First-principles data

an extra Cd atom in organosilicate glass (SiCOH) with CH2 as a quarter of its bridges, charge 0, mean over cells' lowest sites / r2SCAN meta-GGA (remark: this method missed its lab check; the glass is a bond-switching model) / distance from Cd to its nearest atom: 3.26 Å
Cd interstitial in hydrogenated amorphous silicon carbonitride (a-SiCN:H, 39 at.% H), charge state +1, ground-state site in each structural model, averaged over models / r2SCAN meta-GGA (remark: this method missed its lab check; the glass is a bond-switching model) / distance from Cd to its nearest atom: 2.34 Å